Calculated properties

Formula & Space group & Case & measured & Method & Remark & Result \\
\hline
ilmenite-type LiNbO₃ & R3̄ & - & LiNbO3 (R3c): formation enthalpy = -1338 kJ/mol & optB88-vdW & - & formation energy -2.9 eV per atom \\
In7As5Sb2 & Immm & neutral Sb vacancy, 28-atom cell, from the pure elements & - & DFT-LDA & doubtful: it includes the strain energy of another functional's geometry & formation energy 0.4 eV \\
KCuHfS3 & Cmcm & neutral Cu-on-Hf antisite, 36-atom cell, from the pure elements & - & AM05 & doubtful: it includes the strain energy of another functional's geometry & formation energy 6.5 eV \\
cubic CoOs₃V₄ & Im3̄m & - & - & GGA-PBEsol & - & volume 13 Å³ per atom \\
CoAgCu & C2/m & - & - & vdW-DF2 & doubtful: it includes the strain energy of another functional's geometry & formation energy 0.3 eV per atom \\
monoclinic InNbO₄ & C2/c & - & - & r²SCAN & - & calculated band gap 2.9 eV \\
Mg2CdZnTe4 & R3m & - & - & HSE & - & lattice constant a 4.526 Å; lattice constant c 44.56 Å; density 4.643 g/cm³; mean distance to the nearest neighbour 2.754 Å; shortest distance between two atoms 2.669 Å \\
orthorhombic Co₅Nb(100) surface & Cmmm & 5.3 Å film & - & HSE & - & net magnetic moment 1.4 μB per atom \\
monoclinic Ir₇SbSi₁₀ & Cm & close pair & - & HISS & doubtful: the cells may differ in a second way, such as a distortion that only some of them made, so their differences needn't come from the stated change & density of states within about 0.4 eV of the Fermi level 0.116 states/eV per atom \\
tetragonal Cs₄O₄Ru(001) surface & I4/m & 11.8 Å film & - & r²SCAN & not the ground state & electron affinity 1.5 eV \\
tetragonal Al₂MnPdPt₂Ti₂ & P4̄m2 & neutral Pt-on-Pd antisite defect, 32-atom cell & - & GGA-PBEsol & - & density of states within about 0.4 eV of the Fermi level 0.547 states/eV per atom \\
hexagonal In₃Mg₃PdRh₂ & P6̄2m & - & - & DFT-LDA & - & density of states within about 0.4 eV of the Fermi level 0.445 states/eV per atom \\
tetragonal CuIr₄(101) surface & I4/m & 12.8 Å film & - & vdW-DF-cx & - & work function 4.5 eV \\
Ru4FeGa5 & P4/mmm & - & - & HSE & - & density of states within about 0.2 eV of the Fermi level 0.341 states/eV per atom; spin polarisation near the Fermi level -18.66 %; largest spin moment on one atom 2.598 μB \\
Pb5S2Te3 & C2/m & - & - & PBE0-1/3 & - & calculated widest gap near the Fermi level 1.906 eV; calculated gap between filled and empty levels 1.906 eV \\
hexagonal Fe₃Ge₂Mn₃ & P6̄m2 & Al replacing Ge (site 1 of 2), 1 in 6 & - & r²SCAN & - & lattice constant a 5.329 Å; lattice constant c 4.260 Å; mean distance from the doped site to its 12 nearest neighbours 2.661 Å; change in volume per atom 0.371 % \\